DFT results

PBE+D3(BJ) run on ZrSnS4 (P2/m), sheet, 1 layer finished: average electron effective mass = 0.36 m0
LDA run on Sb2SSeTe (R3m) (remark: doubtful: the gap is so narrow that the bands may be inverted) finished: average electron effective mass = 0.11 m0
PBEsol run on Ge2 N1 O1 P1 (Cc) finished: average electron effective mass = 0.26 m0
LDA run on WMo3Te6S2 (Pm) finished: average electron effective mass = 0.61 m0
rev-vdW-DF2 run on CdSnI3Br (Cm) finished: average electron effective mass = 0.55 m0
PW91 run on aluminum gallium nitride Al5GaN6 (P31m) finished: average electron effective mass = 0.29 m0
r2SCAN run on Al2Ga2As3Sb (Pmm2) finished: average electron effective mass = 0.15 m0
GLLB-SC run on δ-GaSe (P63mc), atomically thin sheet, 4-layer slab finished: average electron effective mass = 0.15 m0
PBE run on Ge4SnSiN8 (R3m) finished: average electron effective mass = 0.46 m0
r2SCAN run on scandium aluminum indium nitride ScAl2In3N6 (P2/m) finished: average electron effective mass = 0.20 m0
r2SCAN run on ordered Sn0.25Si0.75C (P-43m) finished: average electron effective mass = 0.50 m0
r²SCAN+D3(BJ) run on MgCl2 (Pmma), sheet, 1 layer finished: average electron effective mass = 0.40 m0
LDA run on Ge2 S3 Sn2 Te1 (Pm), atomically thin sheet, 2-layer slab (remark: doubtful: the gap is so narrow that the bands may be inverted) finished: average electron effective mass = 0.21 m0
r2SCAN run on beryllium aluminum oxide BeAl2O4 (P21/m) finished: average electron effective mass = 0.45 m0
PBEsol run on ordered Cd0.25Zn0.75O (Cm) (remark: doubtful: the gap is so narrow that the bands may be inverted) finished: average electron effective mass = 0.07 m0
PBEsol run on ordered Hg0.5Mg0.5Se (P3m1) (remark: doubtful: the gap is so narrow that the bands may be inverted) finished: average electron effective mass = 0.04 m0